Computed values

## wurtzite GaN (P63mc), Fe on Ga's site next to interstitial N, net spin 4 μB at charge +2 and 3 μB at charge +1
DD-r²SCAN + one-dimensional multiphonon theory with HSE06 coupling results
remark: may be a broken-symmetry spin state; other routes probably dominate; such values missed their lab check badly, and real capture can be far faster
direct multiphonon hole capture cross-section at 300 K, charge state +1: 9.5e-20 cm²

## sapphire (Al2O3), Li dopant on an Al site, overall spin moment 0 μB when the defect charge is 0, 1 μB when it is -1
HSE06 + one-dimensional multiphonon theory results
remark: one vibration describes it poorly; from an extrapolated curve; other routes probably dominate; such values missed their lab check badly, and real capture can be far faster
direct multiphonon hole capture cross-section at 300 K, charge state -1: 3.9e-19 cm²
direct multiphonon hole capture cross-section at 450 K, charge state -1: 5.6e-17 cm²
direct multiphonon hole capture coefficient at 300 K for the defect in charge state -1: 3.1e-12 cm³/s
activation energy of the hole capture cross section near 300 K for charge state -1: 0.39 eV

## polar orthorhombic HfO2 (#29), O self-interstitial, overall spin moment 1 μB when the defect charge is -1, 0 μB when it is -2
r²SCAN + one-dimensional multiphonon theory with HSE06 coupling results
remark: one charge is never the lowest (negative U); from an extrapolated curve; near or past the s-wave limit, so it only shows fast capture; depends on where the coupling is taken; such values missed their lab check badly, and real capture can be far faster
direct multiphonon hole capture cross-section at 300 K, charge state -2: 2.9e-13 cm²

## diamond cubic Si (#227), F interstitial complexed with a substitutional Ge atom, total magnetic moment 1 μB for q = 0 and 0 μB for q = -1, metastable configuration at q = 0
HISS + one-dimensional multiphonon theory with HSE06 coupling results
remark: one charge is never the lowest (negative U); the pair isn't bound at some charges; other routes probably dominate; such values missed their lab check badly, and real capture can be far faster
electron-capture cross section of the 0 charge state at 300 K, direct multiphonon process: 2.8e-23 cm²

## monoclinic ZrO2, Bi dopant on a Zr site, overall spin moment 0 μB when the defect charge is +1, 1 μB when it is 0
HSE06 + one-dimensional multiphonon theory results
remark: one charge is never the lowest (negative U); from an extrapolated curve; other routes probably dominate; such values missed their lab check badly, and real capture can be far faster
electron-capture cross section of the +1 charge state at 300 K, direct multiphonon process: 4.8e-21 cm²
electron-capture cross section of the +1 charge state at 150 K, direct multiphonon process: 2.2e-21 cm²
electron-capture cross section of the +1 charge state at 450 K, direct multiphonon process: 2.4e-20 cm²
electron capture coefficient C_n at 300 K by direct multiphonon capture, initial charge state +1: 3.2e-14 cm³/s
thermal activation energy of σ_n near 300 K, electron capture at q = +1: 0.08 eV

## 4H-SiC, F interstitial complexed with antisite Si on the C sublattice, C(h) site, total magnetization 1 μ_B (q = 0) and 0 μ_B (q = -1)
HSE06 + one-dimensional multiphonon theory results
remark: one charge is never the lowest (negative U); such values missed their lab check badly, and real capture can be far faster
electron-capture cross section of the 0 charge state at 300 K, direct multiphonon process: 2.5e-20 cm²
electron-capture cross section of the 0 charge state at 150 K, direct multiphonon process: 1.4e-20 cm²
electron-capture cross section of the 0 charge state at 450 K, direct multiphonon process: 6.2e-20 cm²
electron capture coefficient C_n at 300 K by direct multiphonon capture, initial charge state 0: 5e-13 cm³/s
thermal activation energy of σ_n near 300 K, electron capture at q = 0: 0.04 eV